[vdW-DF-cx] Ni₂AsI in R3m, No. 160: mean density of states in a window of roughly ±0.2 eV centred on EF = 1.119 states/eV per atom, mean Fermi speed = 2.506 10⁵ m/s